Computed values

Within r²SCAN, the 119Sn Mössbauer spectrum of Mg6Ga5Sn (Immm, no. 71) is found to have an isomeric shift of Sn referred to CaSnO3 or SnO2 of 2.22 mm/s, a Sn quadrupole splitting of 0.61 mm/s, an electric field gradient Vzz at Sn of -7.32 ×10²¹ V/m² and a Sn-site field-gradient asymmetry parameter of 0.05.
Within r²SCAN, the 119Sn Mössbauer spectrum of Zr6ZnSn2 (P-62m, no. 189) is found to have an isomeric shift of Sn referred to CaSnO3 or SnO2 of 1.70 mm/s, a Sn quadrupole splitting of -0.86 mm/s, an electric field gradient Vzz at Sn of 10.3 ×10²¹ V/m² and a Sn-site field-gradient asymmetry parameter of 0.00.
The 119Sn Mössbauer spectrum of In2GaSn (P4/mmm, no. 123) was studied in r²SCAN, where its isomeric shift of Sn referred to CaSnO3 or SnO2 equals 2.80 mm/s, its Sn quadrupole splitting equals -0.39 mm/s, its electric field gradient Vzz at Sn equals 4.66 ×10²¹ V/m² and its Sn-site field-gradient asymmetry parameter equals 0.00.
Within r²SCAN, the 119Sn Mössbauer spectrum of ordered Ba0.5Sr0.5Sn2 (F-43m, no. 216) is found to have an isomeric shift of Sn referred to CaSnO3 or SnO2 of 2.45 mm/s, a Sn quadrupole splitting of -0.86 mm/s, an electric field gradient Vzz at Sn of 10.3 ×10²¹ V/m² and a Sn-site field-gradient asymmetry parameter of 0.00.
Within r²SCAN, the 119Sn Mössbauer spectrum of La12In3Sn (P4/mmm) is found to have an isomeric shift of Sn referred to CaSnO3 or SnO2 of 1.78 mm/s, a Sn quadrupole splitting of -0.01 mm/s, an electric field gradient Vzz at Sn of 0.067 ×10²¹ V/m² and a Sn-site field-gradient asymmetry parameter of 0.00.
Within r²SCAN, the 119Sn Mössbauer spectrum of Ni8Al2Sn (C2/m, no. 12) is found to have an isomeric shift of Sn referred to CaSnO3 or SnO2 of 1.31 mm/s, a Sn quadrupole splitting of 0.41 mm/s, an electric field gradient Vzz at Sn of -4.91 ×10²¹ V/m² and a Sn-site field-gradient asymmetry parameter of 0.03.
The 119Sn Mössbauer spectrum of Au2Zn2Sn (P4/mbm) was studied in r²SCAN, where its isomeric shift of Sn referred to CaSnO3 or SnO2 equals 2.58 mm/s, its Sn quadrupole splitting equals 1.15 mm/s, its electric field gradient Vzz at Sn equals -13.8 ×10²¹ V/m² and its Sn-site field-gradient asymmetry parameter equals 0.00.
Within r²SCAN, the 119Sn Mössbauer spectrum of Li2Sn(OH)6 (P2_1/c, no. 14) is found to have an isomeric shift of Sn referred to CaSnO3 or SnO2 of 0.06 mm/s, a Sn quadrupole splitting of -0.29 mm/s, an electric field gradient Vzz at Sn of 3.48 ×10²¹ V/m² and a Sn-site field-gradient asymmetry parameter of 0.36.
Within r²SCAN, the 119Sn Mössbauer spectrum of Hf3SnO8 (P2, no. 3) is found to have an isomeric shift of Sn referred to CaSnO3 or SnO2 of 0.06 mm/s, a Sn quadrupole splitting of -0.31 mm/s, an electric field gradient Vzz at Sn of 3.62 ×10²¹ V/m² and a Sn-site field-gradient asymmetry parameter of 0.38.
The 119Sn Mössbauer spectrum of Au3Zn2Sn2 (C2/m, no. 12) was studied in r²SCAN, where its isomeric shift of Sn referred to CaSnO3 or SnO2 equals 2.72 mm/s, its Sn quadrupole splitting equals -0.41 mm/s, its electric field gradient Vzz at Sn equals 4.95 ×10²¹ V/m² and its Sn-site field-gradient asymmetry parameter equals 0.01.
Within r2SCAN+rVV10, the 119Sn Mössbauer spectrum of Ag2MnSnTe4 (I-42m, no. 121) is found to have an isomeric shift of Sn referred to CaSnO3 or SnO2 of 1.97 mm/s, a Sn quadrupole splitting of -0.11 mm/s, an electric field gradient Vzz at Sn of 1.35 ×10²¹ V/m² and a Sn-site field-gradient asymmetry parameter of 0.12.
Within r²SCAN, the 119Sn Mössbauer spectrum of Zr3SnO8 (I-42m, no. 121) is found to have an isomeric shift of Sn referred to CaSnO3 or SnO2 of 0.33 mm/s, a Sn quadrupole splitting of -0.76 mm/s, an electric field gradient Vzz at Sn of 9.12 ×10²¹ V/m² and a Sn-site field-gradient asymmetry parameter of 0.00.
The 119Sn Mössbauer spectrum of SnN2S2 (C2/m, no. 12) was studied in r2SCAN+rVV10, where its isomeric shift of Sn referred to CaSnO3 or SnO2 equals 1.07 mm/s, its Sn quadrupole splitting equals -0.07 mm/s, its electric field gradient Vzz at Sn equals 0.85 ×10²¹ V/m² and its Sn-site field-gradient asymmetry parameter equals 0.05.
The 119Sn Mössbauer spectrum of Co3InSnS2 (R-3m) was studied in r²SCAN, where its isomeric shift of Sn referred to CaSnO3 or SnO2 equals 2.05 mm/s, its Sn quadrupole splitting equals 2.49 mm/s, its electric field gradient Vzz at Sn equals -30.1 ×10²¹ V/m² and its Sn-site field-gradient asymmetry parameter equals 0.00.
The 119Sn Mössbauer spectrum of KBiSnBr6 (P4_2nm, no. 102) was studied in r2SCAN+rVV10, where its isomeric shift of Sn referred to CaSnO3 or SnO2 equals 4.15 mm/s, its Sn quadrupole splitting equals 0.19 mm/s, its electric field gradient Vzz at Sn equals -2.06 ×10²¹ V/m² and its Sn-site field-gradient asymmetry parameter equals 0.79.
The 119Sn Mössbauer spectrum of In2Ga4Sn (Cmmm) was studied in r²SCAN, where its isomeric shift of Sn referred to CaSnO3 or SnO2 equals 2.85 mm/s, its Sn quadrupole splitting equals -0.31 mm/s, its electric field gradient Vzz at Sn equals 3.61 ×10²¹ V/m² and its Sn-site field-gradient asymmetry parameter equals 0.53.